Q: What does DFT (r2SCAN) give for Cs2AgReCl6 [Fm-3m]?
A: The calculated minimum direct band gap is 0.40 eV.

Q: What does HSEsol give for trigonal ordered Y$_2$GeBr$_{0.5}$Cl$_{1.5}$ [P3m1, trigonal]?
A: The calculated minimum direct band gap is 0.58 eV and the signed distance to the hull of all other phases (positive above) is 185 meV per atom.

Task: estimate the hybrid DFT (HSE06) result for 1T-LiTiS$_2$ [P$\bar{3}$m1, trigonal].
Answer: calculated minimum direct band gap 1.55 eV

Q: What does hybrid DFT (HSE06) give for tetragonal Br4 Cs2 I2 Ti1 [I4/mmm, tetragonal]?
A: The calculated minimum direct band gap is 2.16 eV.

Task: estimate the hybrid DFT (HSE06) result for monoclinic B1 Bi1 O3 [C2, monoclinic].
Answer: calculated minimum direct band gap 4.85 eV

Task: estimate the hybrid DFT (HSE06) result for orthorhombic Be2 Mg3 Te5 [Cmc2$_1$, orthorhombic].
Answer: calculated minimum direct band gap 3.54 eV

Q: What does hybrid DFT (HSE06) give for orthorhombic F1 In1 O1 [Cmmm, orthorhombic]?
A: The calculated minimum direct band gap is 2.83 eV.

Q: What does hybrid DFT (HSE06) give for PbF4 [I41/a]?
A: The calculated minimum direct band gap is 3.70 eV.

Task: estimate the hybrid DFT (HSE06) result for Tl3VO6 [Cm].
Answer: calculated minimum direct band gap 1.72 eV

Q: What does hybrid DFT (HSE06) give for trigonal O2 Rb1 Sc1 [P$\bar{3}$m1, trigonal]?
A: The calculated minimum direct band gap is 5.24 eV and the ρ is 4.57 g/cc.

Q: What does DFT (r2SCAN) give for cubic Cu3 Na1 S4 Ti1 [P$\bar{4}$3m, cubic]?
A: The calculated minimum direct band gap is 2.19 eV.

Task: estimate the hybrid DFT (HSE06) result for K2PdTe2 [Immm].
Answer: calculated minimum direct band gap 1.93 eV and ρ 4.43 g/cc

Q: What does DFT (r2SCAN) give for tetragonal Mn1 Nb1 O6 Sr2 [I4/mmm, tetragonal]?
A: The calculated minimum direct band gap is 0.79 eV.

Task: estimate the DFT (r2SCAN) result for hexagonal Cr1 Cs3 Te3 [P6$_3$/mcm, hexagonal].
Answer: calculated minimum direct band gap 0.69 eV

Task: estimate the hybrid DFT (HSE06) result for RuPS [P21/c].
Answer: calculated minimum direct band gap 2.33 eV

Q: What does hybrid DFT (HSE06) give for tetragonal Al1 In1 Te4 Zn1 [I$\bar{4}$, tetragonal]?
A: The calculated minimum direct band gap is 1.76 eV and the ρ is 5.22 g/cc.